DFT results

[DFT (PBEsol)] Y4IrO3 [Cmmm]: enthalpy of formation = -2.2 eV/atom
[DFT (PBEsol)] CuPt₆Zr [P4/mmm], pressure: 4 GPa: reflectance R at λ = 589 nm = 60.01 %, refractive index at a wavelength of 589 nm = 4.547, optical extinction coefficient at a wavelength of 589 nm = 3.836, refractive index at a wavelength of 193 nm = 1.349, optical extinction coefficient at a wavelength of 193 nm = 1.862